Computed values

UCu₅ (No. 216), neutral copper-on-uranium antisite defect (CuU), 24-atom cell, U-rich
functional: AM05
remark: doubtful: it includes the strain energy of another functional's geometry
formation enthalpy: -0.5 eV